* Si, In–Cr complex (In_Si–Crᵢ), S = 5/2 center, net charge 0, symmetry ~C3v: PBEsol on HSE06 geometries net unpaired spin on all chromium atoms combined 3.29 electrons, net unpaired spin on all indium atoms combined 0.07 electrons, net unpaired spin on all silicon atoms combined 1.64 electrons